r2SCAN meta-GGA gives WMo$_{14}$Al intermetallic [P4/mmm, #123] a reflection dip wavelength λ$_{dip}$ of 500 nm and a dip reflectivity R$_{dip}$ of 56 %.
r2SCAN meta-GGA gives ordered Y$_{3}$AsTe$_{0.5}$S$_{1.5}$ [C2/m, #12] a reflection dip wavelength λ$_{dip}$ of 610 nm and a dip reflectivity R$_{dip}$ of 16 %.